Computed values

MgIrGe in P4/nmm, manganese on the iridium site (Mn(Ir)), substituted fraction x = 1/8; r2SCAN; substitution energy E_sub 0.60 eV
AgCu2O4 in C2/c, nitrogen on the oxygen site (N(O)), substituted fraction x = 1/16; r2SCAN+D4; substitution energy E_sub 3.07 eV
Cu2ZnSnS4 in I-4, silicon on the sulfur site (Si(S)), substituted fraction x = 1/16; r2SCAN; substitution energy E_sub 2.77 eV
In3Te4 in R-3m, gallium on the indium site (Ga(In)) (site 1 of 2), substituted fraction x = 1/12; vdW-DF-C09 (remark: doubtful: it includes the strain energy of another functional's geometry); substitution energy E_sub 0.17 eV
CuGa3As2Se2 in P-4m2, sulfur on the arsenic site (S(As)), substituted fraction x = 1/8; PBEsol; substitution energy E_sub 0.15 eV
M'-type LuTaO4, cadmium on the lutetium site (Cd(Lu)), substituted fraction x = 1/4; HSE06 (remark: doubtful: it includes the strain energy of another functional's geometry); substitution energy E_sub 9.38 eV
CdZnSiO4 in Cm, gold on the zinc site (Au(Zn)) (3-fold site), substituted fraction x = 1/4; HSE06; substitution energy E_sub 4.79 eV
NaCl-type ThGe, indium on the germanium site (In(Ge)), substituted fraction x = 1/16; r2SCAN; substitution energy E_sub 1.86 eV
Nb3S4 in P6_3/m, nickel on the niobium site (Ni(Nb)), substituted fraction x = 1/12; PET-OMat-S (machine-learned potential); substitution energy E_sub 2.09 eV
In4Al2P3As3 in Pmm2, tin on the phosphorus site (Sn(P)) (site 2 of 3), substituted fraction x = 1/6; PBEsol; substitution energy E_sub 1.84 eV
ZrNbMoN3 in P-3m1, tin on the molybdenum site (Sn(Mo)), substituted fraction x = 1/8; r2SCAN+D3(BJ); substitution energy E_sub 3.08 eV
CoCu2Al2 in I4mm, nickel on the cobalt site (Ni(Co)), substituted fraction x = 1/5; r2SCAN+rVV10 (remark: doubtful: it includes the strain energy of another functional's geometry); substitution energy E_sub -0.65 eV
Cd2SeTe in Pmc21, As substituting for Se, 1 in 8; r2SCAN; substitution energy E_sub 2.10 eV
Bi2WO6 in Aea2, Mo substituting for W, 1 in 4; r2SCAN+rVV10; substitution energy E_sub 0.92 eV
Mg7Ga4 in P-6m2, lead on the gallium site (Pb(Ga)) (11-fold site), substituted fraction x = 1/12; LDA (remark: doubtful: it includes the strain energy of another functional's geometry); substitution energy E_sub 0.52 eV
GaAlNSb in Cc, arsenic on the nitrogen site (As(N)), substituted fraction x = 1/8; r2SCAN+D4 (remark: doubtful: it includes the strain energy of another functional's geometry); substitution energy E_sub 0.68 eV